Calculated properties

Q: What does r2SCAN+rVV10 give for a surface Al atom (bonded to 3 O, and to N of the adsorbate; 0.6 Å above the adsorbate-free surface's top heavy atom) beside the adsorbed product of the step NH3 → NH2* + H* (NH3 dissociates at a bond to H) on bare α-Al2O3(0001) (coverage 0.73 per nm²) (remark: the product may have lower forms)?
A: The shortest bond length Al-O is 1.73 Å, the longest bond length Al-O is 1.91 Å and the bond length Al-N (to the adsorbate) is 1.79 Å.